r2SCAN on HSE06 geometries run on 4H-SiC [P63mc], Mg on Si's site next to Si on C's site, 4H polytype, charge -1, spin 1/2, on the quasi-cubic site of C and the quasi-cubic site of Si, about C3v symmetry, nucleus: Si with 3 Si at 2.17 Å and 1 Mg at 2.40 Å, part of the defect and with the most spin (remark: the isotropic part lacks core polarization) finished: isotropic HFCC of ²⁹Si = -295 MHz, anisotropic ²⁹Si hyperfine constant b (A∥ = a + 2b) = -60.9 MHz